HSE06 run on orthorhombic SnPb2S3 (tin lead sulfide) [No. 71], (001) biaxial strain, ε = +3% finished: calculated energy band gap = 0.16 eV
PBE run on orthorhombic Al2In2PAs3 [No. 25], fixed In2Al2PSb3 cell finished: calculated energy band gap = 0.00 eV
HSE06@PBE run on monoclinic Sn2Ge3SeTe4 [No. 8] finished: calculated energy band gap = 0.32 eV
r2SCAN run on hexagonal ordered In0.5Ga0.5Se [No. 187] finished: calculated energy band gap = 0.79 eV